Computed values

Compound  Method  Formation energy [eV per atom]
β-silver orthovanadate  r2SCAN  -1.20